Q: What does PET-OMat-S (machine-learned potential) give for Ga2PAs in No. 166 (fixed Al2PAs cell)?
A: The bulk modulus is 101 GPa.